Simulation summary

CaBiI (space group Cmcm)
functional: r2SCAN, from the optical spectrum
plasma energy of the free electrons: 4.99 eV

NbMoSi4 (space group F222), wavelength: 1550, thickness: 10
functional: PBEsol
chroma C*: 3
share of sunlight that a flat surface absorbs: 49 %
transmittance of daylight through a film 10 nm thick: 15 %
width of the hyperbolic range of photon energy: 0.00 eV
contrast of the reflectance between polarisations at 1550 nm: 7 points

Ca4Sb3 (space group I-43d)
functional: PBEsol, quasi-harmonic to first order
mean linear thermal expansion at 300 K by PBEsol: 17.8 10⁻⁶/K
mean linear thermal expansion from 300 to 1000 K by PBEsol: 18.5 10⁻⁶/K
mean Grüneisen parameter at 300 K by PBEsol: 1.58
thermal pressure coefficient at 300 K by PBEsol: 2.19 MPa/K

CsGaTe2 (space group I4/mcm)
functional: r2SCAN, of the electrons alone, at long wavelengths
birefringence: 0.373
refractive index: 2.461

LiSCN (space group Pmn21)
functional: r²SCAN
formation energy: -0.42 eV/atom

NaAu4Zn4 (space group P4/mbm)
functional: r²SCAN
density: 10.60 g/cm³
energy above competing phases: 10 meV/atom
cohesive energy: 2.57 eV/atom
states at Fermi level: 0.26 per eV per atom

SrGa2N2 (space group R-3m)
functional: r²SCAN
magnetic moment: 0.00 μB/atom

SrZn2Ge2 (space group I4/mmm)
functional: r²SCAN
formation energy: -0.34 eV/atom

Na4In2PbSn (space group Pmmm)
functional: r2SCAN+rVV10, from the optical spectrum
plasma energy of the free electrons: 7.28 eV

BeZrN2 (space group P3m1)
functional: HSE06
calculated least direct gap: 3.61 eV

NaCaAs (space group F-43m), temperature: 300
functional: Boltzmann equation in r2SCAN
mean lattice thermal conductivity in r2SCAN at 300 K: 7.4 W/(m K)
lattice thermal conductivity in its worst direction at 300 K by the Boltzmann equation in r2SCAN: 7.45 W/(m K)
ratio of the best direction's lattice thermal conductivity to the worst's at 300 K by the Boltzmann equation in r2SCAN: 1.00
mean width of the phonons, as a share of their frequency, at 300 K by the Boltzmann equation in r2SCAN: 1.2 %
share of the lattice thermal conductivity that is tunnelling between modes at 300 K by the Boltzmann equation in r2SCAN: 2 %

LuTiTaO6 (space group P3)
functional: HSE06
formation energy: -3.28 eV/atom